Calculated properties

Task: estimate the r2SCAN+rVV10 result for the reaction CoCp(CO)2 → Co(C5H5)(CO)* + CO (neutral ligand's displacement) on silanol-terminated SiO<sub>2</sub>(101) in the α-cristobalite structure, α<sub>OH</sub> = 4.9 OH/nm² (single silanols only) (1.63 nm² cell).
Answer: zero-point correction to the activation barrier (from the adsorbed state) -0.10 eV, zero-point correction to the transition-state energy (relative to the separated reactants) -0.07 eV, zero-point correction to the adsorption energy before reaction 0.03 eV and zero-point correction to the reaction energy (from the separated reactants to the separated products) -0.07 eV

Q: What does r2SCAN+rVV10 give for the reaction N-H* + Ge(OEt)4 → N-Ge(OEt)3* + EtOH (first ligand exchange) on β-Si<sub>3</sub>N<sub>4</sub>(0001) (NH<sub>2</sub>: 6.0/nm², NH: 6.0/nm²) (1.50 nm² cell)?
A: The zero-point correction to the activation barrier (from the adsorbed state) is -0.14 eV, the zero-point correction to the transition-state energy (relative to the separated reactants) is -0.09 eV, the zero-point correction to the adsorption energy before reaction is 0.05 eV and the zero-point correction to the reaction energy (from the separated reactants to the separated products) is -0.01 eV.

Task: estimate the r2SCAN+rVV10 result for the reaction O-H* + BEt3 → O-BEt2* + C2H6 (first ligand exchange) on hydroxylated α-Al<sub>2</sub>O<sub>3</sub>(0001) (15.3 bridging OH nm⁻²) (1.37 nm² cell) (remark: other bonds change too).
Answer: zero-point correction to the activation barrier (from the adsorbed state) -0.12 eV, zero-point correction to the transition-state energy (relative to the separated reactants) -0.12 eV and zero-point correction to the reaction energy (from the separated reactants to the separated products) 0.01 eV